DFT results

Q: What does HISS give for hexagonal Hf₂CSi(112̄0) surface (space group P6₃/mmc) (thickness t = 6.5 Å) (remark: doubtful: it includes the strain energy of another functional's geometry)?
A: The γ_surf is 2.33 J/m2.

Task: estimate the r2SCAN meta-GGA result for orthorhombic TaCo(010) surface (space group Cmcm) (thickness t = 4.1 Å).
Answer: γ_surf 3.04 J/m2

Task: estimate the optB88-vdW result for tetragonal Au₄InSnSb₂(100) surface (space group I4/mmm) (thickness t = 8.5 Å) (remark: doubtful: it includes the strain energy of another functional's geometry).
Answer: γ_surf 0.47 J/m2

Task: estimate the HSE06 hybrid DFT result for orthorhombic Y₂FeNiGe₄(010) surface (space group Amm2) (thickness t = 4.1 Å) (remark: doubtful: it includes the strain energy of another functional's geometry).
Answer: γ_surf 1.20 J/m2

Task: estimate the r2SCAN meta-GGA result for the (11-20) surface of AgCl (space group R3m) (4.2 Å film).
Answer: γ_surf 0.15 J/m2

Q: What does HSE06 hybrid DFT give for the (100) surface of Zr4NbN4 (space group I4/m) (7.1 Å film) (remark: doubtful: it includes the strain energy of another functional's geometry)?
A: The γ_surf is 2.17 J/m2.

Task: estimate the PET-OMat-S (machine-learned potential) result for tetragonal ScRu₄Sn₃(100) surface (space group I4/mmm) (thickness t = 11.2 Å).
Answer: γ_surf 1.46 J/m2

Task: estimate the HSE06 hybrid DFT result for trigonal Cs₂KI₃(112̄0) surface (space group P3̄m1) (thickness t = 5.2 Å).
Answer: γ_surf 0.12 J/m2

Q: What does BEEF-vdW give for monoclinic TaMo₂Si₆(100) surface (space group C2/m) (thickness t = 11.8 Å) (remark: doubtful: it includes the strain energy of another functional's geometry)?
A: The γ_surf is 2.50 J/m2.

Q: What does HSE06 hybrid DFT give for tetragonal MnRh₅In₄(101) surface (space group P4/mmm) (thickness t = 6.2 Å) (remark: doubtful: it includes the strain energy of another functional's geometry)?
A: The γ_surf is 2.02 J/m2.

Q: What does HSE06 hybrid DFT give for tetragonal Hf₄RhCu(110) surface (space group P4/mmm) (thickness t = 9.0 Å) (remark: doubtful: it includes the strain energy of another functional's geometry)?
A: The γ_surf is 1.92 J/m2.

Q: What does r2SCAN meta-GGA give for the (001) surface of HfCrAl4 (space group Pmma) (6.6 Å film)?
A: The γ_surf is 1.07 J/m2.